{"compound": "Bi5S7", "space_group": "C2/m, monoclinic", "system": "neutral S vacancy (V_S) (site 3 of 4), 36-atom simulation cell", "method": "r2SCAN", "density of states within about 0.4 eV of the Fermi level [states/eV per atom]": 0.199}
{"compound": "TaMo2S3Se3", "space_group": "Cm, monoclinic", "system": "neutral Se vacancy (V_Se) (site 2 of 3), 27-atom simulation cell", "method": "rVV10", "density of states within about 0.4 eV of the Fermi level [states/eV per atom]": 0.452}
{"compound": "Hf2Ta5NbC8", "space_group": "R3m, rhombohedral", "system": "Zr substituting for Hf (Zr_Hf) (site 2 of 2), 25% Zr-doped", "method": "PBEsol", "density of states within about 0.4 eV of the Fermi level [states/eV per atom]": 0.286}
{"compound": "NiAgAl3", "space_group": "I4mm, tetragonal", "system": "In substituting for Al (In_Al) (next to 4 Ag and 8 Al), on 1 of 15 sublattice sites", "method": "HSE06", "density of states within about 0.4 eV of the Fermi level [states/eV per atom]": 0.322}
{"compound": "TiV3O8", "space_group": "P1", "method": "PBEsol", "remark": "doubtful: it relaxed to a cell whose proportions differ from the given one's by over 8%", "density of states within about 0.4 eV of the Fermi level [states/eV per atom]": 0.423, "spin polarisation near the Fermi level [%]": 84.29, "largest spin moment on one atom [μB]": 0.848}
{"compound": "MgHf4S8", "space_group": "C2/m", "system": "neutral S vacancy (site 1 of 3), 26-atom cell", "method": "HSE06", "density of states within about 0.4 eV of the Fermi level [states/eV per atom]": 0.318}
{"compound": "La2NiGa8", "space_group": "Cmmm, orthorhombic", "system": "Sc substituting for La (Sc_La), on 1 of 6 sublattice sites", "method": "HSE06", "density of states within about 0.4 eV of the Fermi level [states/eV per atom]": 0.345}
{"compound": "Mg15Y", "space_group": "P-6m2, hexagonal", "system": "Pb substituting for Mg (Pb_Mg) (site 1 of 5), on 1 of 45 sublattice sites", "method": "r2SCAN+SOC", "density of states within about 0.4 eV of the Fermi level [states/eV per atom]": 0.460}
{"compound": "La4Ge3", "space_group": "I-43d, cubic", "system": "neutral H in an interstitial position (H_i), 28-atom simulation cell", "method": "HSE06", "remark": "doubtful", "density of states within about 0.4 eV of the Fermi level [states/eV per atom]": 0.365}
{"compound": "D022 TiAl3", "method": "optB88-vdW", "density of states within about 0.4 eV of the Fermi level [states/eV per atom]": 0.479}
{"compound": "Ca2Au3Ga4Al", "space_group": "P-4m2", "system": "neutral Ga vacancy (site 1 of 3), 30-atom cell", "method": "r2SCAN+rVV10", "density of states within about 0.4 eV of the Fermi level [states/eV per atom]": 0.397}
{"compound": "Ir4Ga3Al", "space_group": "P4/mmm, tetragonal", "system": "neutral H in an interstitial position (H_i), 32-atom simulation cell", "method": "r2SCAN+SOC", "density of states within about 0.4 eV of the Fermi level [states/eV per atom]": 0.282}